Calculated properties

| Formula | Space group | Theory | Result |
|---|---|---|---|
| NaK2RbH4 | Cmcm | hybrid DFT (HSE06) | calculated least direct gap 4.30 eV; calculated band gap with spin-orbit coupling 4.29 eV |
| Al2Y4O9 | P2_1/c | hybrid DFT (HSE06) | calculated least direct gap 6.09 eV; calculated band gap with spin-orbit coupling 6.04 eV |
| Au2BaSe2 | I4_1/amd | hybrid DFT (HSE06) | calculated least direct gap 2.23 eV; calculated band gap with spin-orbit coupling 2.14 eV; calculated least direct gap with spin-orbit coupling 2.15 eV |
| NH4PO2N2H4 | P2_1/c | hybrid DFT (HSE06) | calculated least direct gap 6.35 eV; calculated band gap with spin-orbit coupling 6.35 eV |
| Co3GdO6 | C2/m | hybrid DFT (HSE06) | calculated least direct gap 4.20 eV |
| ZrAg2Se2S | C2/m | hybrid DFT (HSE06) | calculated least direct gap 1.50 eV; calculated band gap with spin-orbit coupling 1.50 eV |
| Ca5B3O9F | Cm | hybrid DFT (HSE06) | calculated least direct gap 6.04 eV; calculated band gap with spin-orbit coupling 6.04 eV |
| KVS2O8 | R-3 | hybrid DFT (HSE06) | calculated least direct gap 3.49 eV |